- Ba2Sr2P2O in I4/mmm, negative charge carriers (e⁻): r2SCAN + SOC (remark: The undoped crystal's own electrons and holes change the coefficient by 10 μV/K or more up to 10¹⁸ per cm³ at 900 K, and the second set's often at heavier doping and lower temperature too. Those values hang on the gap, and on giving electrons and holes the same relaxation time. r2SCAN usually makes a gap too narrow. HSE06 gives these bands a gap of 1.19 eV) Seebeck coefficient at 300 K (doping 1e+18 per cm³) -356 μV/K, Seebeck coefficient at 300 K (doping 1e+19 per cm³) -172 μV/K, Seebeck coefficient at 300 K (doping 1e+20 per cm³) -52 μV/K
- KAuTe in P63/mmc, hole-type charge carriers: r2SCAN + SOC (remark: The undoped crystal's own electrons and holes change the coefficient by 10 μV/K or more up to 10²⁰ per cm³ at 300 K, up to 10²⁰ at 600 K and up to 10²⁰ at 900 K, and the second set's often at heavier doping and lower temperature too. Those values, of which some even have their sign reversed, hang on the overlap, and on giving electrons and holes the same relaxation time. r2SCAN can close a real gap) Seebeck coefficient at 300 K (doping 1e+18 per cm³) -49 μV/K, Seebeck coefficient at 300 K (doping 1e+19 per cm³) -33 μV/K, Seebeck coefficient at 300 K (doping 1e+20 per cm³) 67 μV/K, Seebeck coefficient at 300 K (doping 1e+21 per cm³) 29 μV/K
- ZnAu2F8 in P21/c, negative charge carriers (e⁻): HSE06 + SOC Seebeck coefficient at 300 K (doping 1e+18 per cm³) -649 μV/K, Seebeck coefficient at 300 K (doping 1e+19 per cm³) -451 μV/K, Seebeck coefficient at 300 K (doping 1e+20 per cm³) -261 μV/K, Seebeck coefficient at 300 K (doping 1e+21 per cm³) -100 μV/K
- GaAl3O6 in R-3, hole-type charge carriers: r2SCAN + SOC Seebeck coefficient at 300 K (doping 1e+18 per cm³) 768 μV/K, Seebeck coefficient at 300 K (doping 1e+19 per cm³) 570 μV/K, Seebeck coefficient at 300 K (doping 1e+20 per cm³) 373 μV/K, Seebeck coefficient at 300 K (doping 1e+21 per cm³) 186 μV/K
- La6UO12 in R-3, negative charge carriers (e⁻): r2SCAN + SOC (remark: The electrons are so heavy that they may hop rather than move in bands, which the calculation assumes) Seebeck coefficient at 300 K (doping 1e+18 per cm³) -746 μV/K, Seebeck coefficient at 300 K (doping 1e+19 per cm³) -547 μV/K, Seebeck coefficient at 300 K (doping 1e+20 per cm³) -348 μV/K, Seebeck coefficient at 300 K (doping 1e+21 per cm³) -137 μV/K
- CdInSbS in R3m, electrons: HSE06 + SOC Seebeck coefficient at 300 K (doping 1e+18 per cm³) -100 μV/K, Seebeck coefficient at 300 K (doping 1e+19 per cm³) -70 μV/K, Seebeck coefficient at 300 K (doping 1e+20 per cm³) -26 μV/K
- PbFCl-type PrOCl in P4/nmm, hole-type charge carriers: HSE Seebeck coefficient at 300 K (doping 1e+18 per cm³) 772 μV/K, Seebeck coefficient at 300 K (doping 1e+19 per cm³) 573 μV/K, Seebeck coefficient at 300 K (doping 1e+20 per cm³) 376 μV/K, Seebeck coefficient at 300 K (doping 1e+21 per cm³) 184 μV/K
- Na2MgB4N4H20 in I41/a, hole-type charge carriers: HSE06 + SOC (remark: The holes are so heavy that they may hop rather than move in bands, which the calculation assumes) Seebeck coefficient at 300 K (doping 1e+18 per cm³) 761 μV/K, Seebeck coefficient at 300 K (doping 1e+19 per cm³) 563 μV/K, Seebeck coefficient at 300 K (doping 1e+20 per cm³) 364 μV/K, Seebeck coefficient at 300 K (doping 1e+21 per cm³) 167 μV/K
- LiGaBr4 in P21/c, negative charge carriers (e⁻): HSE06 + SOC Seebeck coefficient at 300 K (doping 1e+18 per cm³) -411 μV/K, Seebeck coefficient at 300 K (doping 1e+19 per cm³) -220 μV/K, Seebeck coefficient at 300 K (doping 1e+20 per cm³) -73 μV/K, Seebeck coefficient at 300 K (doping 1e+21 per cm³) -35 μV/K
- AuInGeS3 in Cmcm, holes: HSE06 + SOC Seebeck coefficient at 300 K (doping 1e+18 per cm³) 475 μV/K, Seebeck coefficient at 300 K (doping 1e+19 per cm³) 279 μV/K, Seebeck coefficient at 300 K (doping 1e+20 per cm³) 104 μV/K, Seebeck coefficient at 300 K (doping 1e+21 per cm³) 21 μV/K
- Ca3Pb in Pm-3m, negative charge carriers (e⁻): r2SCAN + SOC (remark: The undoped crystal's own electrons and holes change the coefficient by 10 μV/K or more up to 10²⁰ per cm³ at 300 K, up to 10²⁰ at 600 K and up to 10²⁰ at 900 K, and the second set's often at heavier doping and lower temperature too. Those values hang on the overlap, and on giving electrons and holes the same relaxation time. r2SCAN can close a real gap. HSE06 gives these bands no gap) Seebeck coefficient at 300 K (doping 1e+18 per cm³) -15 μV/K, Seebeck coefficient at 300 K (doping 1e+19 per cm³) -15 μV/K, Seebeck coefficient at 300 K (doping 1e+20 per cm³) -19 μV/K, Seebeck coefficient at 300 K (doping 1e+21 per cm³) -20 μV/K
- InAlN2 in Pmc21, hole-type charge carriers: r2SCAN + SOC Seebeck coefficient at 300 K (doping 1e+18 per cm³) 564 μV/K, Seebeck coefficient at 300 K (doping 1e+19 per cm³) 367 μV/K, Seebeck coefficient at 300 K (doping 1e+20 per cm³) 181 μV/K, Seebeck coefficient at 300 K (doping 1e+21 per cm³) 56 μV/K
- KY2CuS4 in Cmcm, negative charge carriers (e⁻): HSE06 + SOC Seebeck coefficient at 300 K (doping 1e+18 per cm³) -472 μV/K, Seebeck coefficient at 300 K (doping 1e+19 per cm³) -277 μV/K, Seebeck coefficient at 300 K (doping 1e+20 per cm³) -110 μV/K, Seebeck coefficient at 300 K (doping 1e+21 per cm³) -23 μV/K
- Cu3NbSe3S in R3m, negative charge carriers (e⁻): HSE06 + SOC Seebeck coefficient at 300 K (doping 1e+18 per cm³) -608 μV/K, Seebeck coefficient at 300 K (doping 1e+19 per cm³) -410 μV/K, Seebeck coefficient at 300 K (doping 1e+20 per cm³) -218 μV/K, Seebeck coefficient at 300 K (doping 1e+21 per cm³) -72 μV/K
- Aurivillius-phase SrBi2Ta2O9 in Cmc21, holes: r2SCAN + SOC Seebeck coefficient at 300 K (doping 1e+18 per cm³) 746 μV/K, Seebeck coefficient at 300 K (doping 1e+19 per cm³) 548 μV/K, Seebeck coefficient at 300 K (doping 1e+20 per cm³) 351 μV/K, Seebeck coefficient at 300 K (doping 1e+21 per cm³) 165 μV/K
- IrBi2 in P21/c, electrons: r2SCAN + SOC (remark: The undoped crystal's own electrons and holes change the coefficient by 10 μV/K or more up to 10¹⁹ per cm³ at 300 K, up to 10²⁰ at 600 K and up to 10²⁰ at 900 K, and the second set's often at heavier doping and lower temperature too. Those values, of which some even have their sign reversed, hang on the overlap, and on giving electrons and holes the same relaxation time. HSE06 gives these bands a gap of 0.07 eV) Seebeck coefficient at 300 K (doping 1e+18 per cm³) 22 μV/K, Seebeck coefficient at 300 K (doping 1e+19 per cm³) -4 μV/K, Seebeck coefficient at 300 K (doping 1e+20 per cm³) -71 μV/K, Seebeck coefficient at 300 K (doping 1e+21 per cm³) -45 μV/K